Computed values

1. amorphous InGaZnO4 (cooled at 270 K/ps), Zn atom (neighbours O at 1.91, 1.93 and 2.09 Å; H at 1.72 Å; nearest metal In at 3.16 Å; 1.72 Å from the defect) at an O vacancy holding one H (charge +1; as H on metal; the missing O was bonded to 2 In and 1 Zn; nearest metals Zn at 1.9 Å, In at 2.1 Å, In at 2.3 Å, Ga at 3.2 Å and Ga at 3.3 Å): r2SCAN (remark: not checked against measurements; a learned potential made the glass; without the cell's charged background, about 0.2 eV higher per unit of positive charge; with the core hole its sign may differ) initial-state zinc 1s core-electron binding energy minus its mean value in the film without defects 0.21 eV, Zn 1s BE shift (initial state only, same atom, defective minus pristine) 0.95 eV